DFT results

NiTi2Te5 (space group P63/mmc) by r2SCAN+rVV10 (remark: the magnetic order is undecided) → largest atomic moment 0.55 μB, magnetisation 0.00 T, size of the spin polarisation at Fermi level 0.00 %, lead of parallel spins over the best other order -1 meV per magnetic atom
ordered Hf0.5Zr0.5Co2Si (space group P-1) by r2SCAN → largest atomic moment 1.17 μB, magnetisation 0.00 T, size of the spin polarisation at Fermi level 4 %, lead of parallel spins over the best other order -41 meV per magnetic atom
Mn2Co3NiSi3 (space group P63/mcm) by r2SCAN → largest atomic moment 3.08 μB, magnetisation 0.00 T, size of the spin polarisation at Fermi level 0.00 %, lead of parallel spins over the best other order -54 meV per magnetic atom
BaY2Mg2C3 (space group Pm) by r2SCAN (remark: the magnetic order is undecided) → largest atomic moment 0.09 μB, magnetisation 0.01 T, size of the spin polarisation at Fermi level 2 %
La2MnIrN4 (space group P3121) by r2SCAN → largest atomic moment 2.06 μB, magnetisation 0.20 T, size of the spin polarisation at Fermi level 83 %, lead of parallel spins over the best other order 83 meV per magnetic atom
Bi5Fe3O12 (space group P1) by r2SCAN+rVV10 → largest atomic moment 3.67 μB, magnetisation 0.00 T, lead of parallel spins over the best other order -180.9 meV per magnetic atom
ScHfSi (space group Amm2) by r2SCAN (remark: the magnetic order is undecided) → largest atomic moment 0.14 μB, magnetisation 0.06 T, size of the spin polarisation at Fermi level 12 %, lead of parallel spins over the best other order 1 meV per magnetic atom
beta-CrPO4 by r2SCAN+U → largest atomic moment 2.41 μB, magnetisation 0.00 T, lead of parallel spins over the best other order -7 meV per magnetic atom [measured: ordered moment 2.5 μB (β, CrVO4 type, for Cr, neutron diffraction)]
BaMn2PN (space group I4mm) by r2SCAN → largest atomic moment 3.33 μB, magnetisation 0.00 T, lead of parallel spins over the best other order -463.9 meV per magnetic atom
Ni2Se3 (space group P63/mmc) by r2SCAN+rVV10 (remark: the magnetic order is undecided) → largest atomic moment 0.27 μB, magnetisation 0.00 T, size of the spin polarisation at Fermi level 0.00 %, lead of parallel spins over the best other order -0.8 meV per magnetic atom
YFe2B2 (space group I4/mmm) by r2SCAN (remark: the magnetic order is undecided) → largest atomic moment 1.69 μB, magnetisation 0.57 T, size of the spin polarisation at Fermi level 8 %, lead of parallel spins over the best other order 0.0 meV per magnetic atom
KMnMoO4F (space group C2/c) by r2SCAN → largest atomic moment 4.06 μB, magnetisation 0.00 T, lead of parallel spins over the best other order -41 meV per magnetic atom